{"formula": "Y2Ir2O7", "sg": "Fd-3m", "case": "double counting: following, bands: r2scan, kelvin: 600", "xc": "r²SCAN+DMFT at 600 K, paramagnetic, with an assumed rate for phonons", "ρ(T = 600 K) calculated within DMFT [micro-ohm cm]": 437}
{"formula": "tetragonal Cu2Mn3As3", "sg": "I4/mmm", "case": "double counting: fixed, bands: r2scan, kelvin: 600", "xc": "r²SCAN+DMFT at 600 K with a fixed double counting, paramagnetic, with an assumed rate for phonons", "ρ(T = 600 K) calculated within DMFT [micro-ohm cm]": 221, "DMFT thermopower in the paramagnetic state at 600 K [μV/K]": 4}
{"formula": "monoclinic Fe3Mg2Si3N8", "sg": "C2", "case": "double counting: fixed, bands: r2scan, kelvin: 600", "xc": "r²SCAN+DMFT at 600 K with a fixed double counting, paramagnetic, with an assumed rate for phonons", "ρ(T = 600 K) calculated within DMFT [micro-ohm cm]": 3024, "DMFT thermopower in the paramagnetic state at 600 K [μV/K]": -4}
{"formula": "MnFeRu2Ga2", "sg": "P-3m1", "case": "double counting: fixed, bands: r2scan, kelvin: 600", "xc": "r²SCAN+DMFT at 600 K with a fixed double counting, paramagnetic, with an assumed rate for phonons", "ρ(T = 600 K) calculated within DMFT [micro-ohm cm]": 136, "thermopower at 600 K from DMFT [μV/K]": -1}
{"formula": "cubic Co2MnTa", "sg": "Fm-3m", "case": "double counting: fixed, bands: r2scan, kelvin: 600", "xc": "r²SCAN+DMFT at 600 K with a fixed double counting, paramagnetic, with an assumed rate for phonons", "ρ(T = 600 K) calculated within DMFT [micro-ohm cm]": 86, "thermopower at 600 K from DMFT [μV/K]": -22}
{"formula": "tetragonal PtCo8", "sg": "I4/mmm", "case": "double counting: fixed, bands: r2scan, kelvin: 600", "xc": "r²SCAN+DMFT at 600 K with a fixed double counting, paramagnetic, with an assumed rate for phonons", "remark": "with mostly assumed scattering", "ρ(T = 600 K) calculated within DMFT [micro-ohm cm]": 22}
{"formula": "tetragonal Ni14O15", "sg": "I4/m", "case": "double counting: following, bands: r2scan, kelvin: 600", "xc": "r²SCAN+DMFT at 600 K, paramagnetic, with an assumed rate for phonons", "ρ(T = 600 K) calculated within DMFT [micro-ohm cm]": 511, "thermopower at 600 K from DMFT [μV/K]": 69}
{"formula": "L21 MnFe2Si", "case": "double counting: fixed, bands: r2scan, kelvin: 600", "xc": "r²SCAN+DMFT at 600 K with a fixed double counting, paramagnetic, with an assumed rate for phonons", "ρ(T = 600 K) calculated within DMFT [micro-ohm cm]": 193, "DMFT thermopower in the paramagnetic state at 600 K [μV/K]": -29}